Computed values

## HgAlBSnO6 (R3, no. 146)
DFT (LDA) results
remark: doubtful: it includes the strain energy of another functional's geometry
energy relative to the composition-weighted average of HgB2SnO6 and HgAl2SnO6 in their R-3 forms: 156.1 meV atom⁻¹